According to PBEsol, ScB12 (Fm-3m) (at 4.5 GPa) has a density of states within about 0.4 eV of the Fermi energy of 0.079 states/eV per atom.

At the r²SCAN+SOC level, cubic Hf<sub>4</sub>Zr<sub>4</sub>Mo<sub>3</sub>WIr<sub>4</sub> (P-43m) (+3% biaxial strain in the (001) plane) shows a density of states within about 0.4 eV of the Fermi energy of 0.787 states/eV per atom, an elastic strain energy of 34.43 meV atom⁻¹ and an average in-plane stress (tensile positive) of 9.916 GPa.

At the HSE06+D3(BJ) level, rhombohedral Pt<sub>3</sub>PdSe<sub>8</sub> (R-3m) (on the lattice of Pt3PdS8) shows a density of states within about 0.4 eV of the Fermi energy of 0.146 states/eV per atom.

At the r2SCAN level, Pt5Ni (P4/mmm) (spins alternating (110) planes) shows a density of states within about 0.4 eV of the Fermi energy of 1.267 states/eV per atom and a maximum atom-resolved spin moment of 0.996 μB.

At the PBEsol level, orthorhombic Sr<sub>4</sub>Pd<sub>8</sub>Bi<sub>3</sub>Sb (Fmm2) (-1.5% biaxial strain in the (010) plane) shows a density of states within about 0.4 eV of the Fermi energy of 0.480 states/eV per atom, an elastic strain energy of 3.214 meV atom⁻¹ and an average in-plane stress (tensile positive) of -1.440 GPa.

According to PBEsol, rhombohedral BaCrS<sub>2</sub>O<sub>8</sub> (R-3) has a density of states within about 0.4 eV of the Fermi energy of 0.232 states/eV per atom, a DOS spin polarization near E<sub>F</sub> of 100 % and a maximum atom-resolved spin moment of 3.631 μB.

According to SCAN+rVV10, orthorhombic In<sub>3</sub>B<sub>3</sub>N<sub>4</sub>P<sub>2</sub> (Amm2) (at 5 GPa) (remark: doubtful) has a density of states within about 0.4 eV of the Fermi energy of 0.188 states/eV per atom.

At the LDA level, monoclinic SnV<sub>2</sub>S<sub>6</sub> (C2/m) (spins alternating (010) planes) (remark: doubtful: the result may owe much to the strain of another method's geometry) shows a density of states within about 0.4 eV of the Fermi energy of 0.623 states/eV per atom.

According to PBEsol, monoclinic In<sub>4</sub>Pd<sub>6</sub>SnPb (C2/m) (+0.5% biaxial strain in the (100) plane) has a density of states within about 0.4 eV of the Fermi energy of 0.320 states/eV per atom, an elastic strain energy of 0.438 meV atom⁻¹ and an average in-plane stress (tensile positive) of 0.810 GPa.

According to MGGAC, monoclinic Li<sub>2</sub>Se<sub>2</sub>SbPS<sub>2</sub> (Pm) (on the lattice of Li2Se2AsPS2) has a density of states within about 0.4 eV of the Fermi energy of 0.044 states/eV per atom.

At the LAK level, orthorhombic indium monoantimonide (InSb) (Cmcm) (+2% biaxial strain in the (100) plane) shows a density of states within about 0.4 eV of the Fermi energy of 0.372 states/eV per atom.

According to TASK, tetragonal LaNbVSi<sub>2</sub>C (P4/mmm) has a density of states within about 0.4 eV of the Fermi energy of 0.483 states/eV per atom.

At the LDA level, orthorhombic Mg<sub>2</sub>In<sub>4</sub>AlZnSn<sub>4</sub> (I222) (-0.5% biaxial strain in the (010) plane) (remark: doubtful) shows a density of states within about 0.4 eV of the Fermi energy of 0.373 states/eV per atom.

At the r²SCAN+SOC level, CrAl2 (Pnma) (spins ferromagnetic) shows a density of states within about 0.4 eV of the Fermi energy of 0.462 states/eV per atom, a maximum atom-resolved spin moment of 2.123 μB and a largest orbital moment magnitude on any atom of 0.004 μB.

At the PBEsol level, Al3HfRh8 (P3m1) shows a density of states within about 0.4 eV of the Fermi energy of 0.827 states/eV per atom.

At the HSE06 level, monoclinic La<sub>4</sub>Zn<sub>4</sub>Mg<sub>3</sub>In (Pm) (on the lattice of La4Zn4Al3In) shows a density of states within about 0.4 eV of the Fermi energy of 0.611 states/eV per atom.

At the PBEsol level, monoclinic AgAuCu<sub>4</sub> (C2/m) (-0.5% uniaxial strain along [010]) shows a density of states within about 0.4 eV of the Fermi energy of 0.282 states/eV per atom, an elastic strain energy of 0.032 meV atom⁻¹ and a σ<sub>uniaxial</sub> (tensile > 0) of -0.313 GPa.

At the WC level, Y5O7 (C2/m) (+1.5% uniaxial strain along [010]) shows a density of states within about 0.4 eV of the Fermi energy of 0.140 states/eV per atom.

At the BEEF-vdW level, monoclinic Y<sub>6</sub>Ag<sub>4</sub>AlGa (C2/m) (+1.6% biaxial strain in the (010) plane) shows a density of states within about 0.4 eV of the Fermi energy of 0.915 states/eV per atom.

According to MS-PBEl, trigonal Sn<sub>9</sub>Si<sub>2</sub>C (P3m1) has a density of states within about 0.4 eV of the Fermi energy of 0.202 states/eV per atom.

At the N12 level, orthorhombic WCoGe (Pnma) shows a density of states within about 0.4 eV of the Fermi energy of 0.684 states/eV per atom.

According to r2SCAN, MgCrIn4Se8 (R3m) has a density of states within about 0.4 eV of the Fermi energy of 0.187 states/eV per atom, a DOS spin polarization near E<sub>F</sub> of 51.92 % and a maximum atom-resolved spin moment of 3.522 μB.

At the r2SCAN level, IrAuCd2In2 (P4/mmm) shows a density of states within about 0.4 eV of the Fermi energy of 0.433 states/eV per atom.

According to MS-PBEl, FeSi5 (I4/mcm) (-2% biaxial strain in the (001) plane) has a density of states within about 0.4 eV of the Fermi energy of 0.475 states/eV per atom, an elastic strain energy of 11.34 meV atom⁻¹ and an average in-plane stress (tensile positive) of -7.118 GPa.